formula; space group; case; functional; remark; result
tetragonal dititanium nitride; P42/mnm, no. 136; anti-rutile-type structure, in tension along [001], other stresses relaxed; GGA-PBEsol; -; "true tensile stress (at 1% tensile strain) 4.02 GPa; true tensile stress (at 2.5% tensile strain) 9.56 GPa; true tensile stress (at 5% tensile strain) 17.6 GPa; true tensile stress (at 7.5% tensile strain) 23.8 GPa; true tensile stress (at 10% tensile strain) 28.7 GPa; true tensile stress (at 12.5% tensile strain) 32.7 GPa"
copper; Fm-3m, no. 225; ordered alloy with Be substituting for 1 of 16 Cu atoms, neutral Cu15Be cell of symmetry Im-3m, in tension along [110], other stresses relaxed; RPBE; -; "true tensile stress (at 1% tensile strain) 1.15 GPa; true tensile stress (at 2.5% tensile strain) 2.41 GPa; true tensile stress (at 5% tensile strain) 3.67 GPa; true tensile stress (at 6.2% tensile strain) 3.84 GPa; true tensile stress (at 7.5% tensile strain) 3.74 GPa; true tensile stress (at 10% tensile strain) 2.64 GPa"
molybdenum; Im-3m, no. 229; ordered alloy with In substituting for 1 of 16 Mo atoms, neutral Mo15In cell of symmetry Pm-3m, in tension along [100], other stresses relaxed; RPBE; -; "true tensile stress (at 12.5% tensile strain) 20.2 GPa; true tensile stress (at 15% tensile strain) 19.6 GPa"
tetragonal ruthenia; P42/mnm, no. 136; rutile-type structure, in tension along [100], other stresses relaxed; r²SCAN; "run without spin, though a magnetic state lies lower at the highest stress; past the first instability in r2SCAN"; "true tensile stress (at 17.5% tensile strain) 32.5 GPa; true tensile stress (at 20% tensile strain) 37.8 GPa; true tensile stress (at 22.5% tensile strain) 42.1 GPa; true tensile stress (at 25% tensile strain) 45.1 GPa; true tensile stress (at 27.5% tensile strain) 46.5 GPa; true tensile stress (at 30% tensile strain) 46.1 GPa"